Computed values

formula & space group & case & theory & remark & result \\
\hline
A15 IrNb3 & - & - & vdW-DF3-opt1 & - & density of states within about 0.4 eV of the Fermi level 0.801 states/eV per atom \\
monoclinic Ga4In4PSb7 & Pm & germanium substituting for gallium (site 1 of 4), 1 in 8 & PET-OMat-S (machine-learned potential) & - & substitution energy 0.73 eV \\
ScPbIO6 & P312 & (11-20) surface, 10.7 Å film & DFT-LDA & - & ionization potential 7.28 eV \\
MnRuCoSn & F-43m & - & r2SCAN meta-GGA & - & energy of formation -0.14 eV per atom \\
orthorhombic AsFeO4 & Pmn2_1 & (100) facet, 5.8 Å film & MACE-MPA-0 (machine-learned potential) & not the ground state & surface energy 0.45 J/m² \\
AlF6K2 & - & thin film exposing the (10-10) face, about 10 Å thick (on the ordered crystal's own axes), with Na for the outermost K & HSE12 & - & calculated band gap 0.00 eV \\
SrPt3Ga2 & P6/mmm & - & SevenNet-0 (machine-learned potential) & - & bulk modulus 132 GPa \\
trigonal F6Tl2Zr & P-3m1 & (10-10) facet, 10.5 Å film & GGA-PBEsol & - & calculated smallest direct gap 5.231 eV \\